Q: What does HSE06 hybrid DFT give for Pb substituting for In (site 2 of 2) in rhombohedral Al$_{2}$In$_{2}$BAs$_{5}$ (R3m, No. 160) (1 in 8) (remark: doubtful: it includes the strain energy of another functional's geometry)?
A: The substitution energy E$_{sub}$ is 1.56 eV.

Q: What does BLYP give for Hg substituting for Ga (4-fold site) in orthorhombic Ga$_{3}$Ir$_{4}$TaCa$_{2}$ (C222, No. 21) (1 in 9) (remark: doubtful: it includes the strain energy of another functional's geometry)?
A: The substitution energy E$_{sub}$ is 1.51 eV.

Q: What does PET-OMat-S (machine-learned potential) give for Ga substituting for Zn in hexagonal ZnIrNb (P$\bar{6}$2m, No. 189) (1 in 9)?
A: The substitution energy E$_{sub}$ is -0.51 eV.

Q: What does r2SCAN meta-GGA give for Pb substituting for Ga in tetragonal digallium pentatelluride (Ga$_{2}$Te$_{5}$) (I4/m, No. 87) (1 in 16)?
A: The substitution energy E$_{sub}$ is 1.02 eV.